Computed values

crystal & system & method & remark & result \\
\hline
a free-standing (011) film of 8 cation layers cut from polar orthorhombic (Pca21) ZrO2 & polar axis c, at +3% biaxial strain, with 1 × (OH⁻ added on the positive face and H⁺ added on the negative face) per 40 Å² cell & r2SCAN+rVV10 & not checked against measurements & cation layer 1–2 spacing (numbering from the +P face) 1.324 Å; cation layer 2–3 spacing (numbering from the +P face) 1.978 Å; cation layer 3–4 spacing (numbering from the +P face) 1.670 Å; cation layer 4–5 spacing (numbering from the +P face) 1.836 Å; cation layer 5–6 spacing (numbering from the +P face) 1.672 Å; cation layer 6–7 spacing (numbering from the +P face) 1.891 Å \\
a free-standing (100) film of 6 cation layers cut from cubic (fluorite, Fm-3m) CeO2 & with 1 NH3 taken up on each face per 29 Å² cell & r2SCAN+rVV10 & not checked against measurements & interlayer spacing between cation layers 1 and 2 (numbered from the surface, averaged over both faces) 2.695 Å; interlayer spacing between cation layers 2 and 3 (numbered from the surface, averaged over both faces) 2.717 Å; interlayer spacing between cation layers 3 and 4 (numbered from the surface, averaged over both faces) 2.714 Å \\
a free-standing (110) film of 12 cation layers cut from cubic (Fm-3m) HfO2 & bare, held to its symmetry & r2SCAN+rVV10 & not checked against measurements; keeps its phase only while its symmetry is held & interlayer spacing between cation layers 1 and 2 (numbered from the surface, averaged over both faces) 1.376 Å; interlayer spacing between cation layers 2 and 3 (numbered from the surface, averaged over both faces) 2.045 Å; interlayer spacing between cation layers 3 and 4 (numbered from the surface, averaged over both faces) 1.653 Å; interlayer spacing between cation layers 4 and 5 (numbered from the surface, averaged over both faces) 1.859 Å; interlayer spacing between cation layers 5 and 6 (numbered from the surface, averaged over both faces) 1.732 Å; interlayer spacing between cation layers 6 and 7 (numbered from the surface, averaged over both faces) 1.823 Å \\
a free-standing (112) film of 8 cation layers cut from tetragonal (P42/nmc) Hf0.5Zr0.5O2 & indexed on a 3.6 × 3.6 × 5.2 Å cell, Hf and Zr in alternate planes, in-plane lattice relaxed, with areas as cut, bare & r2SCAN+rVV10 & not checked against measurements; the film left that phase as it relaxed, and what it became depends on the search & interlayer spacing between cation layers 1 and 2 (numbered from the surface, averaged over both faces) 1.285 Å; interlayer spacing between cation layers 2 and 3 (numbered from the surface, averaged over both faces) 2.230 Å; interlayer spacing between cation layers 3 and 4 (numbered from the surface, averaged over both faces) 1.478 Å; interlayer spacing between cation layers 4 and 5 (numbered from the surface, averaged over both faces) 2.131 Å \\
unsupported w-GaN(10$\bar{1}$0) film (P6_3mc, 6 cation layers) & in-plane lattice constants optimized, areas taken before relaxation, unpassivated & r2SCAN+rVV10 & not checked against measurements & interlayer spacing between cation layers 1 and 2 (numbered from the surface, averaged over both faces) 2.672 Å; interlayer spacing between cation layers 2 and 3 (numbered from the surface, averaged over both faces) 2.734 Å; interlayer spacing between cation layers 3 and 4 (numbered from the surface, averaged over both faces) 2.740 Å \\
freestanding (010) film of orthorhombic TiO$_2$ (brookite, space group Pbca) with a thickness of 6 cation layers & indices based on a 9.2 × 5.4 × 5.1 Å unit cell, bare surfaces & r2SCAN+rVV10 & not checked against measurements & interlayer spacing between cation layers 1 and 2 (numbered from the surface, averaged over both faces) 2.692 Å; interlayer spacing between cation layers 2 and 3 (numbered from the surface, averaged over both faces) 2.720 Å; interlayer spacing between cation layers 3 and 4 (numbered from the surface, averaged over both faces) 2.719 Å \\
a free-standing (001) film of 4 cation layers cut from α-PbO2-type (Pbcn) GeO2 & indexed on a 4.3 × 5.3 × 4.8 Å cell, bare & r2SCAN+rVV10 & not checked against measurements; it may have no barrier to the lower form; only metastable & interlayer spacing between cation layers 1 and 2 (numbered from the surface, averaged over both faces) 2.315 Å; interlayer spacing between cation layers 2 and 3 (numbered from the surface, averaged over both faces) 2.433 Å \\
free-standing rock-salt (Fm-3m) AlN(110) slab with 10 cation layers & pristine surface & r2SCAN+rVV10 & not checked against measurements & interlayer spacing between cation layers 1 and 2 (numbered from the surface, averaged over both faces) 1.202 Å; interlayer spacing between cation layers 2 and 3 (numbered from the surface, averaged over both faces) 1.553 Å; interlayer spacing between cation layers 3 and 4 (numbered from the surface, averaged over both faces) 1.372 Å; interlayer spacing between cation layers 4 and 5 (numbered from the surface, averaged over both faces) 1.453 Å; interlayer spacing between cation layers 5 and 6 (numbered from the surface, averaged over both faces) 1.404 Å \\
substrate-free (001) film of beta-Ga$_2$O$_3$ (C2/m) made up of 6 cationic layers & 2 HCl adsorbed per side per 37 Å², (2×1) surface unit cell, indices of the 12.2 × 3.0 × 5.8 Å bulk cell & r2SCAN+rVV10 & not checked against measurements & interlayer spacing between cation layers 1 and 2 (numbered from the surface, averaged over both faces) 2.710 Å; interlayer spacing between cation layers 2 and 3 (numbered from the surface, averaged over both faces) 2.929 Å; interlayer spacing between cation layers 3 and 4 (numbered from the surface, averaged over both faces) 2.713 Å \\
a free-standing (100) film of 6 cation layers cut from θ (C2/m) Al2O3 & indexed on a 11.8 × 2.9 × 5.6 Å cell, 2×1 cell, with 5 H2O taken up on each face per 33 Å² cell & r2SCAN+rVV10 & not checked against measurements; some molecules are loosely bound and turn easily; sensitive to the arrangement of H & cation interlayer distance d_1,2, counted from the higher-vacuum-level face 2.842 Å; cation interlayer distance d_2,3, counted from the higher-vacuum-level face 2.870 Å; cation interlayer distance d_3,4, counted from the higher-vacuum-level face 2.842 Å; cation interlayer distance d_4,5, counted from the higher-vacuum-level face 2.871 Å; cation interlayer distance d_5,6, counted from the higher-vacuum-level face 2.843 Å \\